First-principles data

With r2SCAN meta-GGA, we obtain for AuNbS2 (space group P-6m2) a density of states at the Fermi level with spin-orbit coupling of 0.05 per eV per atom.
With r²SCAN+rVV10, we obtain for Sn2Sb2Te5 (space group P-3m1) a density of states at the Fermi level with spin-orbit coupling of 0.03 per eV per atom.
With r2SCAN meta-GGA, we obtain for Hf2ZrInN (space group P4/mmm) a density of states at the Fermi level with spin-orbit coupling of 0.44 per eV per atom.
Calculations on monoclinic Sc6Pt5Sn (space group P2/m) with r2SCAN meta-GGA yield a density of states at the Fermi level with spin-orbit coupling of 0.52 per eV per atom.
With r2SCAN meta-GGA, we obtain for tetragonal Y2Rh5Zn2Sb (space group P4/mbm) a density of states at the Fermi level with spin-orbit coupling of 0.42 per eV per atom.
With r2SCAN meta-GGA, we obtain for rhombohedral CaAu4ZnGa2 (space group R-3m) a density of states at the Fermi level with spin-orbit coupling of 0.29 per eV per atom.
With r2SCAN meta-GGA, we obtain for CaSc2Pt3 (space group P4/mmm) a density of states at the Fermi level with spin-orbit coupling of 0.51 per eV per atom and an E_coh (SOC) of 5.44 eV/atom.
With r2SCAN meta-GGA, we obtain for orthorhombic YRhPdAu (space group Pmmm) a density of states at the Fermi level with spin-orbit coupling of 0.53 per eV per atom.
Calculations on Zr2FePt9 (space group P4/mmm) with r2SCAN meta-GGA yield a density of states at the Fermi level with spin-orbit coupling of 0.35 per eV per atom and an E_coh (SOC) of 5.99 eV/atom.
Calculations on orthorhombic TaVMo3 (space group Cmcm) with r2SCAN meta-GGA yield a density of states at the Fermi level with spin-orbit coupling of 0.53 per eV per atom.
Calculations on monoclinic Hf8MnNi2 (space group C2/m) with r2SCAN meta-GGA yield a density of states at the Fermi level with spin-orbit coupling of 0.38 per eV per atom and an E_coh (SOC) of 5.63 eV/atom.
With r2SCAN meta-GGA, we obtain for monoclinic Y2IrGa3 (space group Cm) a density of states at the Fermi level with spin-orbit coupling of 0.56 per eV per atom.